PBEsol run on Mn₂Co₄SiGe (No. 123) finished: magnetic moment per atom = 1.25 μB per atom
HSE06+D3(BJ) run on DySBr (Pmmn) finished: magnetic moment per atom = 1.67 μB per atom